- Sc4AlN3 [P63/mmc]: r²SCAN, harmonic upper limit of the r2SCAN phonon spectrum 606 cm⁻¹, lowest cell-doubling phonon frequency (r2SCAN, negative if imaginary) 34 cm⁻¹, ratio of upper to lower edge energy of the lowest-energy phonon gap with the r2SCAN meta-GGA (taken as 1 if gapless) 1, harmonic vibrational heat capacity per unit volume at 298 K calculated with r2SCAN 2.381 MJ/(m³·K)
- Cs2CdSnTe4 [I-42m]: strained cells' levels (r²SCAN, without spin-orbit coupling) electron DP constant 1.0 eV
- (31-1) AgMnInTe3 surface [Cm]: DFT-r2SCAN surface energy γ 0.32 J m-2
- DyCo12B6 [R-3m]: DFT-r2SCAN ΔHf -0.25 eV/atom
- Mn2CrSbO6 [R3], temperature: 300: Boltzmann equation in r²SCAN mean relative phonon linewidth at room temperature (r2SCAN) 1.7 %, relative coherence contribution to the lattice thermal conductivity at room temperature (BTE, r2SCAN) 2.92 %
- Ni6ZnSn [Fm-3m]: DFT-r2SCAN D_calc 9.39 g/cc, E_hull (compound itself excluded from the hull) 34 meV atom⁻¹, electronic DOS g(EF) 0.58 per eV per atom
- Bi2GeTe4 [R-3m]: r²SCAN+rVV10 D_calc 7.31 g/cc, E_hull (compound itself excluded from the hull) 22 meV atom⁻¹, atomisation energy per atom 2.93 eV/atom; vs experiment: density = 7.54 g/cm³ (hexagonal)
- wurtz-stannite Ag2CdSiS4: r²SCAN+rVV10 net spin moment 0.00 μ_B/atom